Computed values

DFT-PBE gives wurtzite magnesium telluride a formation enthalpy of -0.88 eV atom⁻¹. In experiments on MgTe (P63mc), the formation enthalpy is -209.3 kJ/mol (wurtzite, 298 K).